Formula  Space group  Case  Functional  Remark  Result
monoclinic Li3SbNi2O6  C2/m  neutral Li self-interstitial, 36-atom supercell, referenced to the pure elements  r2SCAN  -  formation energy 0.9 eV
orthorhombic Ga3Y2LaIn3  Amm2  -  LDA  -  calculated band gap 0.0 eV
NbPdGa  I4mm  (110) surface, 6.1 Å film  TM  doubtful: it includes the strain energy of another functional's geometry  surface energy 2.2 J/m2
tetragonal IrFeO4  I41md  neutral vacant Fe site, 24-atom supercell, referenced to the pure elements  PBEsol  doubtful  formation energy 4.8 eV